Simulation summary

r²SCAN+rVV10 predicts that La2YScO (P4/mmm) has a ρλ product along the least favorable axis of 16.9 ×10⁻¹⁶ Ω m².
DFT-r2SCAN gives BaWO4-II an electron effective mass for density of states calculations of 6.4 mₑ, an electron effective density of states (Nc) at room temperature of 4e+20 cm^-3, a ΔE to next CB of 0.00 eV, a hole mass of 7.1 mₑ, a hole density-of-states effective mass of 5.2 mₑ and a valence band effective density of states Nv at room temperature of 2.9e+20 cm^-3.
DFT-r2SCAN predicts that Mg2 Pt1 Si1 (P6_3/mmc, hexagonal) has a shortest Pt–Si distance of 2.47 angstrom and a Mg–Mg nearest-neighbor distance of 2.81 angstrom.
DFT-r2SCAN gives Ag10 Sr1 Y1 (Pmmm, orthorhombic) a plasma frequency of 5.10 eV, a square root of the mean-square Fermi velocity of 6.35 ×10⁵ m/s, an interconnect figure of merit ρλ of 13.8 ×10⁻¹⁶ Ω m², a minimum plasma energy ħω_p of 3.90 eV, a highest plasma frequency ωp in any direction of 6.65 eV and a resistivity × MFP along the best axis of 9.32 ×10⁻¹⁶ Ω m².
DFT-r2SCAN predicts that Ta5 V1 W4 (P4/mmm, tetragonal) has a d ln μ/d ln V of the magnetic moment μ of 4.88 and a bulk modulus of 229 GPa.
DFT-r2SCAN predicts that Ba1 Ge3 Pt1 (I4mm, tetragonal) (remark: metallic, and in good metals electrons carry most of the heat) has a κe (Wiedemann–Franz, 300 K) of 35 W/mK, a bulk/shear modulus ratio of 1.84, a P-wave velocity VP of 4.14 km/s, a transverse wave speed cT of 2.32 km/s, an average sound velocity of 2.59 km/s, a Debye temp. of 276 K and a lower limit of lattice thermal conductivity of 0.63 W/mK.
r²SCAN+rVV10 predicts that NaPb2LaSe4 (P2/m) has a me* along b of 0.24 mₑ, an effective mass of conduction electrons along a direction inclined 20° to the reciprocal lattice vector a* of 0.63 mₑ and a conduction-band effective mass at 20° from the c axis of 4.0 mₑ.
DFT-r2SCAN predicts that Ba4Pd2Au (I-42d) has a Ba 5d PDOS at EF (states/eV/Ba atom) of 0.70, a Pd 4d PDOS at EF (states/eV/Pd atom) of 0.074 and an Au 5d PDOS at EF (states/eV/Au atom) of 0.026.
DFT-HSE06 predicts that Au1 Cl6 Cs2 Cu1 (I4/mmm, tetragonal) has a calculated electronic band gap of 0.83 eV.
r²SCAN+U gives Ca1 Fe2 O5 Sr1 (Pna2_1, orthorhombic) an average volume of strontium atoms by Bader partitioning of 16.1 Å³, an average volume of calcium atoms by Bader partitioning of 11.7 Å³, an average volume of iron atoms by Bader partitioning of 8.8 Å³ and an average volume of oxygen atoms by Bader partitioning of 14.3 Å³.
DFT-r2SCAN predicts that Ni3 Pt1 Si4 (Pm, monoclinic) has a shortest Ni–Si distance of 2.24 angstrom and a shortest Pt–Si distance of 2.37 angstrom.
DFT-r2SCAN predicts that Hf4AgN2 (Cmcm) has a volume-normalised absorption cross-section of a small spherical particle in water over 400–700 nm of 17 μm²/μm³ and a volume-normalised absorption cross-section of a small spherical particle in water over 700–1350 nm of 5.5 μm²/μm³.